Simulation summary

Within DFT (r2SCAN), L12 TaRh3 in Pm-3m (remark: not checked against measurements) is found to have a squared Drude plasma energy of 31.8 eV².
rock-salt SnP in Fm-3m was studied in DFT (PBEsol) (remark: not checked against measurements), where its squared Drude plasma energy equals 79.2 eV².
Within DFT (r2SCAN), LuGe2 in Cmcm, #63 (remark: not checked against measurements) is found to have a (ħω_p,a)² of 36.8 eV², a square of the intraband plasma energy along the b axis of 15.5 eV² and a (ħω_p,c)² of 48.0 eV².
Within DFT (r2SCAN), Ti2InC MAX phase (remark: not checked against measurements) is found to have a (ħω_p,a)² of 18.0 eV² and a (ħω_p,c)² of 3.30 eV².
Within RPBE, epsilon1-Cu3Ge in Pmmn, #59 (a < b setting) (remark: not checked against measurements) is found to have a (ħω_p,a)² of 52.2 eV², a square of the intraband plasma energy along the b axis of 42.7 eV² and a (ħω_p,c)² of 35.1 eV².
Within DFT (PBEsol), CsCl-type RuSi in Pm-3m, #221 (remark: not checked against measurements) is found to have a squared Drude plasma energy of 32.8 eV².
SrNi2Ge in P63/mmc, #194 was studied in RPBE (remark: not checked against measurements), where its (ħω_p,a)² equals 37.7 eV² and its (ħω_p,c)² equals 2.96 eV².
Pt2Al3 in P-3m1 was studied in r²SCAN with spin–orbit coupling (remark: not checked against measurements), where its (ħω_p,a)² equals 34.3 eV² and its (ħω_p,c)² equals 15.8 eV².
LiIrIn2 in Fm-3m was studied in r²SCAN with spin–orbit coupling (remark: not checked against measurements), where its squared Drude plasma energy equals 44.1 eV².
Within r²SCAN with spin–orbit coupling, Ni3Sn in Pmmn, #59 (a < b setting) (remark: not checked against measurements) is found to have a (ħω_p,a)² of 23.0 eV², a square of the intraband plasma energy along the b axis of 16.3 eV² and a (ħω_p,c)² of 21.0 eV².
CsCl-type LiAg in Pm-3m, #221 was studied in r²SCAN with spin–orbit coupling (remark: not checked against measurements), where its squared Drude plasma energy equals 58.9 eV².
Mg2Ni3P in R-3m was studied in DFT (PBEsol) (remark: not checked against measurements), where its (ħω_p,a)² equals 13.3 eV² and its (ħω_p,c)² equals 48.4 eV².